extra oxygen atom in an interstitial position near the boundary between HfO2 (amorphous) and MoS2 (monolayer), 0.4 Å into the monolayer MoS2 from interface 1, bonded to 3 Hf at charge +1, bonded to 3 Hf at charge -2 by r²SCAN+rVV10 (remark: one site in one model; shallow levels aren't counted; includes a wider rearrangement of the stack; the defect moves or rebonds away from this site; its depth differs with its charge) => equilibrium charge state at EF = E_VBM of monolayer MoS2 0.00 e, ground-state defect charge q with εF at the monolayer MoS2 conduction-band minimum -2 e